PbMoO4 (I41/a): theory against experiment

Lattice thermal conductivity at 300 K: measured: 1.5 W/(m K) (thermal conductivity, same along a and c) | calculated: Boltzmann equation in PET-MAD, on a structure that the potential relaxed and DFT didn't, by the Boltzmann equation in a learned potential 1.34 W/(m K)